DFT results

r2SCAN+rVV10 run on MgGa2SnN4 (Pmn21, #31) finished: volumetric mass density = 5.62 g/cc, energy relative to the most stable decomposition products = 20 meV per atom, energy of cohesion = 4.41 eV/atom
r2SCAN+rVV10 run on Mg2HgZn2Se5 (C2) finished: volumetric mass density = 5.14 g/cc, energy relative to the most stable decomposition products = 26 meV per atom, energy of cohesion = 3.07 eV/atom
r2SCAN+rVV10 run on InSbTe4 (C2/m, #12) finished: volumetric mass density = 6.67 g/cc, energy relative to the most stable decomposition products = 94 meV per atom, energy of cohesion = 2.69 eV/atom, DOS(EF) = 0.53 per eV per atom
r2SCAN run on GdNiSb2 (P4/nmm, #129) finished: volumetric mass density = 8.45 g/cc, energy relative to the most stable decomposition products = 54 meV per atom, energy of cohesion = 4.19 eV/atom, DOS(EF) = 0.55 per eV per atom
r2SCAN run on Cu2InAlSe3S (P1, #1) finished: volumetric mass density = 5.04 g/cc, energy relative to the most stable decomposition products = 25 meV per atom, energy of cohesion = 3.73 eV/atom
r2SCAN run on Pd3Cd (I4/mmm) finished: volumetric mass density = 11.28 g/cc, energy relative to the most stable decomposition products = -16 meV per atom, energy of cohesion = 3.64 eV/atom, DOS(EF) = 0.54 per eV per atom
PBEsol run on ScPt2In2 (P-3m1) finished: volumetric mass density = 11.22 g/cc, energy relative to the most stable decomposition products = 2 meV per atom, DOS(EF) = 0.29 per eV per atom
r2SCAN run on Dy5InGe2 (I4/mcm) finished: volumetric mass density = 8.48 g/cc, energy relative to the most stable decomposition products = 12 meV per atom, DOS(EF) = 0.52 per eV per atom
r2SCAN run on CrB-type HfAl finished: volumetric mass density = 9.09 g/cc, energy relative to the most stable decomposition products = 20 meV per atom, energy of cohesion = 5.43 eV/atom, DOS(EF) = 0.51 per eV per atom [experiment: density 9.07 g/cm³ (Bf type, powder, X-ray density from cell)]
r2SCAN run on NbGaGe (Fdd2, #43) finished: volumetric mass density = 8.00 g/cc, energy relative to the most stable decomposition products = 26 meV per atom, energy of cohesion = 4.72 eV/atom, DOS(EF) = 0.30 per eV per atom
r2SCAN run on La3Pt4Zn7 (Immm, #71) finished: volumetric mass density = 10.21 g/cc, energy relative to the most stable decomposition products = 69 meV per atom, energy of cohesion = 3.93 eV/atom, DOS(EF) = 0.47 per eV per atom
r2SCAN run on AgAu5 (C2/m) finished: volumetric mass density = 17.29 g/cc, energy relative to the most stable decomposition products = 0 meV per atom, energy of cohesion = 3.34 eV/atom, DOS(EF) = 0.26 per eV per atom